Calculated properties

AM05 predicts that substitutional H on the O site (H(O)) in scheelite-type zirconium(IV) silicate (site fraction 1/16) has a theoretical widest gap near the Fermi level of 3.321 eV and a theoretical gap between filled and empty levels of 0.223 eV. Experimentally, undoped ZrSiO4 (phase not stated) has a band gap of 6.5 eV.
HSE06+D3(BJ) predicts that 2H-molybdenum(IV) selenide has a theoretical widest gap near the Fermi level of 1.115 eV and a theoretical gap between filled and empty levels of 1.115 eV. Measurements on it find a band gap of 1.1 eV (layer-type).
HSE06 gives substitutional Cd on the In site (Cd(In)) (site 3 of 5) in In5Al2P7 (No. 1) (site fraction 1/10) a theoretical widest gap near the Fermi level of 1.806 eV and a theoretical gap between filled and empty levels of 0.000 eV.
DD-RSH-CAM gives Te substituting for I in Cu2HgBr3I (P1) (1 in 5) (remark: doubtful) a theoretical widest gap near the Fermi level of 1.370 eV and a theoretical gap between filled and empty levels of 1.370 eV.